Calculations on interstitial Cl (Clᵢ) in iridium oxide [P4₂/mnm, tetragonal] (Cl on the O site with the host atom pushed off it, p(HCl) = p(H₂) = 1 bar, assuming no compound formation) with RPBE on rescaled r2SCAN geometries (remark: not checked against measurements) yield a log10 of the chlorine solubility (atoms per host atom) at 100 °C of -101.1, a log10 of the chlorine solubility (atoms per host atom) at 400 °C of -58.1 and a log10 of the chlorine solubility (atoms per host atom) at 800 °C of -38.0.
Calculations on interstitial Cl (Clᵢ) in Ni₂Al₃ [P3̄m1, trigonal] (in equilibrium with HCl and H₂ at 1 bar each, compound phases excluded) with PBEsol on rescaled r2SCAN geometries (remark: not checked against measurements; the lowest interstitial has a host atom off its site, which may take a high barrier to reach; in the undisturbed crystal it would dissolve less, bind to vacancies much more strongly and perhaps move faster) yield a log10 of the chlorine solubility (atoms per host atom) at 100 °C of -39.7, a log10 of the chlorine solubility (atoms per host atom) at 400 °C of -23.9 and a log10 of the chlorine solubility (atoms per host atom) at 800 °C of -16.5.
Calculations on interstitial Cl (Clᵢ) in RuTi [Pm3̄m, cubic] (in equilibrium with HCl and H₂ at 1 bar each, compound phases excluded) with PBEsol on rescaled r2SCAN geometries (remark: not checked against measurements) yield a log10 of the chlorine solubility (atoms per host atom) at 100 °C of -82.7, a log10 of the chlorine solubility (atoms per host atom) at 400 °C of -48.2 and a log10 of the chlorine solubility (atoms per host atom) at 800 °C of -32.1.
Calculations on interstitial Cl (Clᵢ) in vanadium aluminum carbide [P6₃/mmc, hexagonal] (in equilibrium with HCl and H₂ at 1 bar each, compound phases excluded) with PBEsol on rescaled r2SCAN geometries (remark: not checked against measurements) yield a log10 of the chlorine solubility (atoms per host atom) at 100 °C of -59.0, a log10 of the chlorine solubility (atoms per host atom) at 400 °C of -35.4 and a log10 of the chlorine solubility (atoms per host atom) at 800 °C of -24.3.
Calculations on interstitial Cl (Clᵢ) in zirconium disilicide [Cmcm, orthorhombic] (Cl on the Si site with the host atom pushed off it, p(HCl) = p(H₂) = 1 bar, assuming no compound formation) with r2SCAN+rVV10 on rescaled r2SCAN geometries (remark: not checked against measurements) yield a log10 of the chlorine solubility (atoms per host atom) at 100 °C of -68.0, a log10 of the chlorine solubility (atoms per host atom) at 400 °C of -39.8 and a log10 of the chlorine solubility (atoms per host atom) at 800 °C of -26.6.
Calculations on interstitial Cl (Clᵢ) in ruthenium dioxide [P4₂/mnm, tetragonal] (Cl kicks out one O and occupies its site, Cl₂ partial pressure of 1 bar, neglecting compound formation) with r2SCAN (remark: not checked against measurements; run without spin, though r2SCAN would give the crystal moments) yield a log10 of the chlorine solubility (atoms per host atom) at 100 °C of -75.0, a log10 of the chlorine solubility (atoms per host atom) at 400 °C of -43.6 and a log10 of the chlorine solubility (atoms per host atom) at 800 °C of -29.1.
With RPBE on rescaled r2SCAN geometries, we obtain for interstitial Cl in TiAlN2 [I41/amd] (Cl takes a site of N and pushes that atom out, under 1 bar of Cl2, if no compound forms) (remark: not checked against measurements; the small cell strains the interstitial, raising its energy) a log10 of the chlorine solubility (atoms per host atom) at 100 °C of -103.1, a log10 of the chlorine solubility (atoms per host atom) at 400 °C of -59.2 and a log10 of the chlorine solubility (atoms per host atom) at 800 °C of -38.8.